Computed values

crystal & space group & case & functional & result \\
\hline
Hf4TaSSe9 & P1 & neutral Se vacancy (site 8 of 9), 30-atom cell & optB88-vdW & mean density of states in a window of roughly ±0.4 eV centred on E$_{F}$ 0.199 states/eV per atom \\
V2Pd & Fd-3m & Co substituting for Pd, 1 in 8 & DFT (PBEsol) & mean density of states in a window of roughly ±0.4 eV centred on E$_{F}$ 0.957 states/eV per atom; spin polarization near the Fermi level 0.23 %; largest local magnetic moment (spin contribution) 0.918 μB \\
Ru$_{3}$GeSi$_{2}$ & P4/mmm & neutral Ru-on-Si antisite defect ($\mathrm{Ru_{Si}}$), 24-atom supercell & optB86b-vdW & mean density of states in a window of roughly ±0.4 eV centred on E$_{F}$ 0.347 states/eV per atom \\
Ga4NP2As & P3m1 & neutral As vacancy, 32-atom cell & vdW-DF3-opt2 & mean density of states in a window of roughly ±0.4 eV centred on E$_{F}$ 0.108 states/eV per atom \\
Mg$_{5}$Pt$_{6}$Al & Immm & neutral Pt-on-Mg antisite defect ($\mathrm{Pt_{Mg}}$) (site 2 of 3), 24-atom supercell & hybrid DFT (HSE06) & mean density of states in a window of roughly ±0.4 eV centred on E$_{F}$ 0.194 states/eV per atom \\
niobium gallium carbide MAX phase & - & Au dopant on a Nb site ($\mathrm{Au_{Nb}}$), 25% Au doping & DFT (LDA) & mean density of states in a window of roughly ±0.4 eV centred on E$_{F}$ 0.436 states/eV per atom \\
Ta$_{4}$MoSe$_{10}$ & Cm & Nb dopant on a Ta site ($\mathrm{Nb_{Ta}}$) (site 3 of 4), 1 out of 12 & rVV10 & mean density of states in a window of roughly ±0.4 eV centred on E$_{F}$ 0.577 states/eV per atom \\
Ba$_{5}$In$_{2}$Sn & Fmmm & neutral In-on-Sn antisite defect ($\mathrm{In_{Sn}}$), 32-atom supercell & N12 & mean density of states in a window of roughly ±0.4 eV centred on E$_{F}$ 1.179 states/eV per atom \\
D019 WIr3 & P63/mmc & Sb substituting for W, 25% Sb & hybrid DFT (HSE06) & mean density of states in a window of roughly ±0.4 eV centred on E$_{F}$ 0.420 states/eV per atom \\
HfSb2 & P4/nmm & Ta substituting for Hf, 1 in 8 & MS-B86bl & mean density of states in a window of roughly ±0.4 eV centred on E$_{F}$ 0.346 states/eV per atom \\
Ti$_{2}$GaN MAX phase & - & Co dopant on a Ga site ($\mathrm{Co_{Ga}}$), 1 out of 8 & HSE03 & mean density of states in a window of roughly ±0.4 eV centred on E$_{F}$ 0.332 states/eV per atom \\
ordered YTe$_{0.5}$Se$_{0.5}$ & P6$_{3}$/mmc & neutral Te-on-Se antisite defect ($\mathrm{Te_{Se}}$), 32-atom supercell & DFT (r2SCAN) & mean density of states in a window of roughly ±0.4 eV centred on E$_{F}$ 0.361 states/eV per atom \\
ZrFe$_{5}$Ga$_{7}$ & C2 & - & rMS-RPBEl & mean density of states in a window of roughly ±0.4 eV centred on E$_{F}$ 0.502 states/eV per atom; spin polarization near the Fermi level -17.10 %; largest local magnetic moment (spin contribution) 2.477 μB \\
Ca$_{4}$Au$_{3}$Zn & Pmm2 & - & hybrid DFT (HSE06) & mean density of states in a window of roughly ±0.4 eV centred on E$_{F}$ 0.479 states/eV per atom \\
SrMg$_{2}$PtGe & I4mm & - & DFT (r2SCAN) & mean density of states in a window of roughly ±0.4 eV centred on E$_{F}$ 0.411 states/eV per atom \\
KLi6IrO6 & R-3m & neutral Ir-on-Li antisite, 28-atom cell & DFT (LDA) & mean density of states in a window of roughly ±0.4 eV centred on E$_{F}$ 0.350 states/eV per atom; spin polarization near the Fermi level -16.96 %; total magnetization of the cell 1.625 μB; largest local magnetic moment (spin contribution) 0.640 μB \\